{"compound": "pristine p(2×2)-reconstructed Ge(100) with buckled dimers", "system": "surface Ge atom (bonded to 3 Ge, and to Si of the adsorbate; 0.4 Å below the adsorbate-free surface's top heavy atom) beside intact adsorbed Si2Cl6, surface coverage 0.78 nm⁻²", "method": "HSE06 ΔSCF on r2SCAN+rVV10 geometries", "remark": "its lab check passed, but had no case like this; a 3p hole stands in for the 3d one; at best metastable, as a reacted form is lower", "binding energy Eb of the germanium 3d5/2 level with respect to the vacuum level of the surface without adsorbates (calibrated to one measured line) [eV]": 33.88, "Ge 3d5/2 core-level shift with respect to the substrate line [eV]": 0.06}